crystal & symmetry & functional & lattice constant a [Å] & lattice parameter b [Å] & c lattice constant [Å] \\
\hline
V2NiRb2O7 & P21212 & PBE+U & 8.569 & 8.788 & 5.947 \\